1. C₈H₁₂N₂NiO₄S₂ (P2₁): r²SCAN+rVV10 band gap pressure coefficient -61.4 meV/GPa, calculated ∂Eg/∂(ln V) 0.95 eV, calculated aV (lowest direct gap) 0.09 eV, volume scaling exponent of the magnetic moment 0.01, bulk modulus under hydrostatic loading 15.4 GPa
2. SnZn₃Pd₄Ba₂ (P-4m2): DFT (r2SCAN) unscreened Drude plasma frequency ħω_p 4.10 eV, smallest principal value of unscreened ħω_p 2.48 eV, lowest volume plasmon energy Ep 10.25 eV, LSPR quality factor −ε′/ε″ (λ = 633 nm) 0.66, solar absorptance at zero transmittance 35 %, daylight transmission at 10 nm thickness 36 %
3. AlPd₁₂Y₄ (Im-3m): DFT (r2SCAN) optical absorption per unit volume of a small spherical particle in water between 400 and 700 nm 13 μm²/μm³, optical absorption per unit volume of a small spherical particle in water between 700 and 1350 nm 3.4 μm²/μm³
4. GdWO4Cl (C2/m): DFT (r2SCAN) Gd 5d orbital occupancy per atom 1.1, mean energy of the filled gadolinium 5d states measured from the valence band edge -3.11 eV, Gd 4f orbital occupancy per atom 7.1, mean energy of the filled gadolinium 4f states measured from the valence band edge -2.92 eV, W 5d orbital occupancy per atom 3.1, mean energy of the filled tungsten 5d states measured from the valence band edge -4.44 eV
5. Na₂Y₂O₇B₂ (P2₁/c): DFT (r2SCAN) effective electron mass in the b direction 0.63 m_e, effective mass of electrons along the ab-plane normal 0.65 m_e, me* along a 0.70 m_e
6. Al₃Zn₃Mg (P6₃/m): DFT (r2SCAN) unscreened Drude plasma frequency ħω_p 7.78 eV, smallest principal value of unscreened ħω_p 7.40 eV, lowest volume plasmon energy Ep 13.91 eV, LSPR quality factor −ε′/ε″ (λ = 633 nm) 1.8, solar absorptance at zero transmittance 12 %, daylight transmission at 10 nm thickness 10 %
7. Sn₂Pd₃Ca (Pnma): DFT (r2SCAN) mean Ca Bader volume 13.4 Å3, mean Pd Bader volume 20.8 Å3, mean Sn Bader volume 20.7 Å3
8. CuTl₂I₃ (Pnnm): r²SCAN+rVV10 mean atoms-in-molecules (AIM) charge on Tl 0.59 e, mean atoms-in-molecules (AIM) charge on Cu 0.34 e, mean atoms-in-molecules (AIM) charge on I -0.51 e
9. Cs₂HgC₂O₆ (C2/m): DFT (r2SCAN) energy above the convex hull 13 meV atom⁻¹, cohesive energy per atom 4.60 eV per atom, density 4.78 g cm⁻³, E_form (SOC) -1.493 eV per atom
10. YTa2Pd9 (P4/mmm): DFT (r2SCAN) principal EFG component Vzz at the Y site -0.41 ×10²¹ V/m², EFG asymmetry (Y) 0.00, principal EFG component Vzz at the Ta site 2.15 ×10²¹ V/m², EFG asymmetry (Ta) 0.00, abs(CQ) for Ta 164 MHz, max. NQR freq. (Ta) 35.2 MHz
11. Sr (P6₃/mmc): DFT (r2SCAN) optical absorption per unit volume of a small spherical particle in water between 400 and 700 nm 69 μm²/μm³, optical absorption per unit volume of a small spherical particle in water between 700 and 1350 nm 8.7 μm²/μm³
12. Sr3CaIr8 (R3m): DFT (r2SCAN) Ir 5d orbital occupancy per atom 8.1, centre of gravity of the occupied Ir 5d states with respect to the Fermi energy -2.50 eV
13. InAg₄Mg (C2/m): DFT (r2SCAN) lightness (L*) 86, CIELAB red-green coordinate a* 4, color parameter b* -1, C*ab 4
14. Ga₄InPt₃Gd₂ (Cmc2₁): DFT (r2SCAN) closest Pt–Ga contact distance 2.55 Å, closest Pt–In contact distance 2.69 Å, closest Gd–Pt contact distance 2.93 Å, closest Gd–Ga contact distance 3.02 Å
15. Os₃U (Pm-3m): DFT (r2SCAN) U 6d orbital occupancy per atom 3.4, centre of gravity of the occupied U 6d states with respect to the Fermi energy -3.58 eV, U 5f orbital occupancy per atom 2.9, centre of gravity of the occupied U 5f states with respect to the Fermi energy -1.60 eV, Os 5d orbital occupancy per atom 6.7, centre of gravity of the occupied Os 5d states with respect to the Fermi energy -2.78 eV
16. Al₂CuRu (P4/mmm), Mössbauer signal from 99Ru nuclei: DFT (r2SCAN) ruthenium isomer shift referenced to metallic ruthenium -0.39 mm/s, Mössbauer quadrupole coupling of ruthenium -0.35 mm/s, principal EFG component Vzz at the Ru site -4.53 ×10²¹ V/m², EFG asymmetry (Ru) 0.00